Calculated properties

## CaCu2GeTe4 in Aem2
HSE06 results
calculated band gap: 0.00 eV

## LaMg2As2 in P-3m1, (0001) in-plane biaxial strain of +4.5%, no out-of-plane cell relaxation
r2SCAN results
calculated band gap: 0.00 eV

## Ni2Pt5 in I4/mmm
HSE06 results
calculated band gap: 0.00 eV

## Sc4Bi3Se in Cmmm, at 4.5 GPa
vdW-DF-cx results
calculated band gap: 0.00 eV

## FeCN2 in P-6m2
AM05 results
calculated band gap: 0.00 eV

## NiAs-type niobium monosulfide
vdW-DF3-opt1 results
calculated band gap: 0.00 eV

## VCu2NaS4 in P-42m
TM results
calculated band gap: 1.00 eV

## SrPbSn2O6 in I-42m, -1.5% biaxial strain in the (100) plane
r2SCANh results
calculated band gap: 3.17 eV

## Mg2SiGeO6 in P1, +1.5% [001] uniaxial strain, lateral dimensions fixed
r2SCAN results
calculated band gap: 1.16 eV

## Al4Ga2P3Sb3 in Pmm2
HSE06 results
calculated band gap: 1.14 eV

## SnAlLiSc in Pmmm, keeping the ScAgAlSn lattice
PBEsol results
calculated band gap: 0.00 eV

## In2PdPtLa in P4/nmm
PBEsol results
calculated band gap: 0.00 eV